Q: What does DFT-HSE06 give for Au substituting for Mg in CaMgAg5 (I-4m2) (1 in 4)?
A: The density of states within about 0.4 eV of the Fermi energy is 0.283 states/eV per atom.

Q: What does PBEsol+DMFT give for Ni substituting for Al in Cu2Sb-type MnAlGe (P4/nmm) (1 in 8)?
A: The largest persistent d-electron local moment in the paramagnet is 2.216 Bohr magnetons and the largest instantaneous d-electron local moment is 2.748 Bohr magnetons.